cubic yttrium(III) oxide (space group Ia-3), Co-for-Y substitution (Co$_{\mathrm{Y}}$), Y site in a shell of 6 O, mean radius 2.28 Å, charge states +2 and +1 with net moments of 6 μB and 5 μB respectively, the +1 state being metastable | r²SCAN (remark: the same atoms are lower as another defect; the spin is unsure; one charge would lose its carrier to a band; such values missed their lab check) | effective mode energy in charge state +2, one-dimensional +2/+1 configuration coordinate: 27 meV | reorganization energy in charge state +1, from the optimized geometry of charge state +2: 0.94 eV | dimensionless Huang–Rhys coupling constant S for the defect relaxing in charge state +1 from its charge +2 geometry: 22 | effective mode energy in charge state +1, one-dimensional +2/+1 configuration coordinate: 35 meV | PL FWHM (0 K, electron capture, initial charge +2): 0.50 eV
hydroxylated α-Al$_2$O$_3$(0001) slab carrying 15.3 bridging OH groups per square nanometer of surface, Hf atom (in C9H24HfN3; bonded to 3 N, and to 3 O of the surface) of the adsorbed product of the step O-H* + Hf(NEtMe)4 → O-Hf(NEtMe)3* + HNEtMe, θ = 0.73 nm⁻² | r²SCAN ΔSCF on r²SCAN+rVV10 geometries (remark: not checked against measurements; the product may have lower forms; less sure for a transition metal in a compound) | Hf 4f7/2 binding energy shift relative to Hf bonded to 4 N in gas-phase Hf(NEtMe)4: -0.75 eV | initial-state effect on the Hf 4f7/2 BE shift, referenced to Hf with 4 N neighbours in gas-phase tetrakis(ethylmethylamido)hafnium: -0.10 eV
non-crystalline In$_2$O$_3$, O atom (bonded to 4 In; 2.97 Å from the defect) at interstitial H (charge -1; as a hydroxyl; nearest metals In at 2.3 Å, In at 2.7 Å, In at 2.7 Å, In at 2.8 Å and In at 3.1 Å) | LAK on r²SCAN geometries (remark: such values missed their lab check; a learned potential made the glass; it may ionize in a larger cell; metals trap two of the electrons, and in HSE06 such forms are almost never as stable as charge +1; includes a lasting rearrangement of the glass) | oxygen-17 quadrupolar coupling C_Q: -1.27 MHz
H solute atom at a CSL interface of Cu(111) and W(110), 1 solute per 1.11 nm², 10:8 surface unit cell match, twist angle 5.3°, W strain -0.3% and -2.3% | r²SCAN (remark: this method missed its lab check; an idealized interface, with no sites tried inside the W; the conductor would break within itself first) | Rice-Wang ΔW$_{sep}$ per solute, solute retained on the cleaved W surface (< 0 embrittling): -0.91 eV | change in work of separation per unit area (solute on the W fracture surface): -0.13 J m⁻²
pristine MgO(100), N atom (bonded to C and W) of intact adsorbed W(NtBu)2(NMe2)2, θ = 0.57 nm⁻² | HSE06 ΔSCF on r²SCAN+rVV10 geometries (remark: not checked against measurements; less sure, as electrons probably drifted into a level that the hole pulls down) | core-level N 1s binding-energy shift (relative to N bonded to C and W in gaseous W(NtBu)2(NMe2)2): -0.48 eV
the sixth transition state in the aqueous cleavage of the Si-O bond of Si(NH2)2(OH)-OSiH3 (a cluster model of silicon oxynitride) by H3PO4 with H3O⁺, 3 further explicit waters, etchant at 1 mol/L, its parts already together, associative path; at this point: H transfer | ωB97M-V/SMD//B3LYP-D4 | Wiberg bond index (WBI) for the Si-O bond to the departing group: 0.57 | central Si atomic charge (IAO): 1.79 e | leaving O atom charge (IAO): -1.01 e
amorphous In-Ga-Zn oxide (In:Ga:Zn = 2:1:3), In atom (neighbours O at 2.10, 2.11, 2.15, 2.27 and 2.41 Å; H at 1.90 Å; nearest metal In at 3.17 Å; 1.9 Å from the defect) at an O vacancy holding one H (charge -1; as H on metal; the missing O was bonded to 2 In and 2 Zn; nearest metals In at 2.2 Å, In at 2.3 Å, Zn at 2.4 Å, Ga at 2.9 Å and Zn at 3.0 Å) | HSE06 ΔSCF on r²SCAN geometries (remark: not checked against measurements; a learned potential made the glass; it may ionize in a larger cell; metals trap two of the electrons, and in HSE06 such forms are almost never as stable as charge +1; without the cell's charged background, about 0.2 eV higher per unit of positive charge) | In 3d core-level binding energy shift relative to the In average in the defect-free film: -0.34 eV
interstitial H near the a-ZrO$_2$/a-Al$_2$O$_3$ interface, host a-ZrO$_2$, depth from interface 2: 5.8 Å, bonded neighbors: 1 O at q = +1, 2 Zr at q = -1 | HSE06 (remark: one site in one model; a metastable level; the glass itself may hold the carrier; the H stays a proton, with its electrons on the stack's own atoms; its depth differs with its charge; this method missed its lab check; includes rebonding) | energy of the vertical 0 → +1 charge transition level measured from the valence band edge of amorphous ZrO$_2$: 3.60 eV | lattice relaxation energy following the vertical 0 → +1 transition: 1.44 eV | mass-weighted atomic displacement on charge capture or emission, ΔQ (+1/0): 10.3 amu^½ Å